Calculated properties

Q: What does harmonic transition-state theory on r2SCAN+rVV10//rev-vdW-DF2 give for the reaction Rh(EtCp)(cod)* + O* → Rh(cyclo[CH2CH2CHCHCH2CHCHCH])(EtCp)* + OH* on Rh(111) (cod: 1,5-cyclooctadiene) (remark: the same calculation in rev-vdW-DF2 missed its lab check on barriers; the slab's lower magnetic state isn't used)?
A: The log10 of the forward rate constant in s⁻¹ at 200 °C, per site at unit coverages is 0.5, the log10 of the forward rate constant in s⁻¹ at 300 °C, per site at unit coverages is 2.6, the log10 of the forward rate constant in s⁻¹ at 400 °C, per site at unit coverages is 4.1 and the log10 of the backward rate constant in site⁻¹ s⁻¹ at 300 °C and unit coverages is -13.6.